Crystal & Symmetry & Functional & Result \\
\hline
rhombohedral Li$_7$N$_2$Cl & R-3m, No. 166 & r2SCAN meta-GGA & Bader volume averaged over Li sites 3.5 Å3; Bader volume averaged over N sites 30.7 Å3; Bader volume averaged over Cl sites 32.3 Å3 \\
trigonal NpInLiBr$_6$ & P-31c, No. 163 & r²SCAN+U & Bader volume averaged over Li sites 4.0 Å3; Bader volume averaged over In sites 32.1 Å3; Bader volume averaged over Np sites 19.7 Å3; Bader volume averaged over Br sites 41.4 Å3 \\
RbGdNiO3 & Cmcm & r²SCAN+U & Bader volume averaged over Rb sites 26.6 Å3; Bader volume averaged over Gd sites 14.8 Å3; Bader volume averaged over Ni sites 11.2 Å3; Bader volume averaged over O sites 17.2 Å3 \\
PdAu2Bi & P4/mmm & r2SCAN meta-GGA & Bader volume averaged over Pd sites 17.4 Å3; Bader volume averaged over Au sites 20.6 Å3; Bader volume averaged over Bi sites 20.3 Å3 \\
triclinic HfAg$_2$KCl$_8$ & P-1, No. 2 & r²SCAN+rVV10 & Bader volume averaged over K sites 22.0 Å3; Bader volume averaged over Ag sites 20.9 Å3; Bader volume averaged over Hf sites 11.4 Å3; Bader volume averaged over Cl sites 29.0 Å3 \\
triclinic SnAuPSe$_3$ & P-1, No. 2 & r²SCAN+rVV10 & Bader volume averaged over Au sites 24.0 Å3; Bader volume averaged over Sn sites 26.4 Å3; Bader volume averaged over P sites 20.0 Å3; Bader volume averaged over Se sites 29.1 Å3 \\
hexagonal SnNiHo & P-62m, No. 189 & r2SCAN meta-GGA & Bader volume averaged over Ho sites 16.4 Å3; Bader volume averaged over Ni sites 18.2 Å3; Bader volume averaged over Sn sites 23.8 Å3 \\
SrMgCl4 & I41/a & r²SCAN+rVV10 & Bader volume averaged over Sr sites 18.3 Å3; Bader volume averaged over Mg sites 6.0 Å3; Bader volume averaged over Cl sites 32.3 Å3 \\
monoclinic Fe$_{16}$SiC$_4$ & C2/m, No. 12 & r2SCAN meta-GGA & Bader volume averaged over Fe sites 10.5 Å3; Bader volume averaged over Si sites 12.3 Å3; Bader volume averaged over C sites 9.0 Å3 \\
hexagonal Ta$_3$SnTe$_6$ & P6$_3$/mcm, No. 193 & r²SCAN+rVV10 & Bader volume averaged over Sn sites 26.8 Å3; Bader volume averaged over Ta sites 16.5 Å3; Bader volume averaged over Te sites 35.0 Å3 \\
triclinic As$_2$Se$_3$ & P-1, No. 2 & r²SCAN+rVV10 & Bader volume averaged over As sites 23.1 Å3; Bader volume averaged over Se sites 30.8 Å3 \\
NaLiCu2Cl4 & I-42m & r2SCAN meta-GGA & Bader volume averaged over Na sites 9.9 Å3; Bader volume averaged over Li sites 3.6 Å3; Bader volume averaged over Cu sites 15.8 Å3; Bader volume averaged over Cl sites 31.7 Å3 \\
LaY(PO4)2 & P-3m1 & r2SCAN meta-GGA & Bader volume averaged over La sites 18.6 Å3; Bader volume averaged over Y sites 13.0 Å3; Bader volume averaged over P sites 2.7 Å3; Bader volume averaged over O sites 16.3 Å3 \\
orthorhombic MoF$_6$ & - & r²SCAN+rVV10 & Bader volume averaged over Mo sites 7.8 Å3; Bader volume averaged over F sites 14.3 Å3 \\
Na2Mn2SnS6 & C2/m & r2SCAN meta-GGA & Bader volume averaged over Na sites 9.6 Å3; Bader volume averaged over Mn sites 10.5 Å3; Bader volume averaged over Sn sites 14.2 Å3; Bader volume averaged over S sites 29.4 Å3 \\
orthorhombic SrV$_2$O$_{10}$As$_2$ & P2$_1$2$_1$2$_1$, No. 19 & r²SCAN+U & Bader volume averaged over Sr sites 18.4 Å3; Bader volume averaged over V sites 7.0 Å3; Bader volume averaged over As sites 7.6 Å3; Bader volume averaged over O sites 14.8 Å3 \\